Calculated properties

Q: What does DFT (r2SCAN) give for the Ba2MgB2O6 (0001) surface in R-3m (Ba-terminated, with BO3 beneath, from the bulk band edges)?
A: The ionization potential is 3.60 eV.

Task: estimate the r2SCAN+U result for the Fe2Rb4O5 (10-1) surface in C2/c (Rb-terminated, with a half-occupied layer of O and Rb2Fe2O3 beneath, from the bulk band edges).
Answer: ionization potential 3.36 eV

Task: estimate the hybrid DFT (HSE06) result for the CaSrSeS (10-14) surface in R3m (CaSrSeS-terminated, with CaSrSeS beneath, from the bulk band edges).
Answer: ionization potential 5.07 eV

Q: What does DFT (r2SCAN) give for the (100) surface of yttrium oxyfluoride (YOF) in Pnma (F-terminated, with Y beneath, from the bulk band edges)?
A: The ionization potential is 5.64 eV.